Compound; System; Method; Remark; Zinc-67 quadrupolar coupling C_Q [MHz]
amorphous InGaZnO4 (cooled at 270 K/ps); Zn atom (bonded to 4 O at 1.97 to 2.02 Å), defect-free, quenched sample 2; r²SCAN with semicore states; "such values missed their lab check; a learned potential made the glass"; 14.1